formula & system & functional & remark & newly formed Si–F bond distance in the product state [Å] \\
\hline
amorphous SiO$_2$ surface with OSiMe3 and OH coverages of 2.1 and 2.1 nm⁻², respectively & etch step (*O)3Si(OH) + HF(g) + NH3(g) → (*O)3SiF + H2O(g) + NH3(g) (HF replacing OH, with NH3 as the proton's relay), at the silicon atom originally bound to oxygen at 1.60, 1.61, 1.62 and 1.65 Å, with the 1.62 Å bond being cleaved, 1.45 nm² slab model & r2SCAN+rVV10 & one patch of a glass that a learned potential made; one site of one small amorphous model & 1.58 \\